1. MgPd2Ru (P4/mmm, No. 123): MS1 volume 14.6 Å³/atom
2. HfAuZn2 (F-43m): rSCAN electronic DOS in a window of about ±0.2 eV centered on the Fermi energy 0.313 states/eV per atom, average electron speed at the Fermi level 7.492 10⁵ m/s
3. InLiPdZr (F-43m, No. 216): PET-OMAD-S (machine-learned potential) polycrystalline P-wave velocity 4.702 km/s, transverse elastic wave velocity in the polycrystal 2.509 km/s, Debye temperature (elastic) 324.9 K
4. AlP2 (P6/mmm): r²SCAN ρ 3.160 g/cm³, average nearest-neighbor distance 2.513 Å, unit-cell parameter a 4.053 Å, length of lattice vector c 3.286 Å, mean distance between the phosphorus site and the 3 closest atoms 2.340 Å
5. AsS3ScSe (P1, No. 1): DFT-LDA formation energy -0.73 eV per atom
6. Al3As4In2Sb (Cm, No. 8): DFT-LDA volume 25.4 Å³/atom
7. rhombohedral KNbO3 (R3m), +1.5% shear strain between [11-20] and [1-100]: optB86b-vdW energy difference ΔE with respect to the unstrained lattice 0.645 meV per atom, shearing stress 1.055 GPa
8. Al4Hf3Zr5 (Cm, No. 8): HISS electronic DOS in a window of about ±0.4 eV centered on the Fermi energy 0.366 states/eV per atom, alloy formation enthalpy from the P-62m parent compounds Zr2Al and Hf2Al -0.108 meV per atom